- the gas-phase dissociative ionization e⁻ + TaOBr2 → TaBr2 + O⁺ + 2 e⁻: r2SCAN-D4//ωB97X-D3(BJ) (remark: not checked against measurements; a ground state's spin is unsure) thermochemical threshold at 0 K 21.95 eV
- electron-impact dissociative attachment of InHBr gas forming InBr and H⁻: ωB97M-V//ωB97X-D3(BJ) (remark: not checked against measurements) thermochemical threshold at 0 K 0.08 eV
- electron-impact dissociative attachment of IrO<sub>2</sub>Br<sub>2</sub> gas forming IrOBr<sub>2</sub> and O⁻: CCSD(T)//ωB97X-D3(BJ) (remark: not checked against measurements; some of this molecule's thresholds have a large triples correction) thermochemical threshold at 0 K 1.90 eV
- dissociative electron ionisation of an isolated TaCl<sub>2</sub>(OH) molecule into TaCl(OH)⁺, atomic chlorine and 2 outgoing electrons: ωB97M-V//ωB97X-D3(BJ) (remark: not checked against measurements; a ground state's spin is unsure; spin-contaminated) thermochemical threshold at 0 K 12.26 eV
- SiF<sub>2</sub>Cl⁻ formation by electron attachment to gas-phase SiF<sub>2</sub>ClI with loss of a neutral iodine atom: CCSD(T)//ωB97X-D3(BJ) (remark: not checked against measurements) thermochemical threshold at 0 K 0.64 eV
- the gas-phase dissociative ionization e⁻ + SnH3F → SnH3 + F⁺ + 2 e⁻: B2GP-PLYP-D3(BJ)//ωB97X-D3(BJ) (remark: not checked against measurements) thermochemical threshold at 0 K 22.37 eV
- gas-phase dissociative electron attachment e⁻ + ZnEt(OEt) → ZnEt⁻ + OEt: PBE0-D3(BJ)//ωB97X-D3(BJ) (remark: not checked against measurements; a structure keeps a stray imaginary mode) thermochemical threshold at 0 K 2.74 eV
- the gas-phase dissociative electron attachment e⁻ + Se(OEt)2 → Se(OEt) + OEt⁻: r2SCAN-D4//ωB97X-D3(BJ) (remark: not checked against measurements) thermochemical threshold at 0 K 0.72 eV
- dissociative ionization of gaseous CF<sub>3</sub>CH<sub>2</sub>OH to CF<sub>3</sub>⁺ + CH<sub>2</sub>OH + 2e⁻ by electron impact, parent molecule: 2,2,2-trifluoroethanol: r2SCAN-D4//ωB97X-D3(BJ) thermochemical threshold at 0 K 12.84 eV
- gas-phase dissociative ionization e⁻ + CoCl2(NMe3) → CoCl(NMe3) + Cl⁺ + 2 e⁻: r2SCAN-D4//ωB97X-D3(BJ) (remark: not checked against measurements) thermochemical threshold at 0 K 16.81 eV
- the gas-phase dissociative ionization e⁻ + CoCl2(OMe2) → CoCl2⁺ + Me2O + 2 e⁻: PBE0-D3(BJ)//ωB97X-D3(BJ) (remark: not checked against measurements) thermochemical threshold at 0 K 11.24 eV
- gas-phase reaction e + (CuI)2 → CuI + CuI⁻ (dissociative attachment): B2GP-PLYP-D3(BJ)//ωB97X-D3(BJ) (remark: not checked against measurements) thermochemical threshold at 0 K 1.14 eV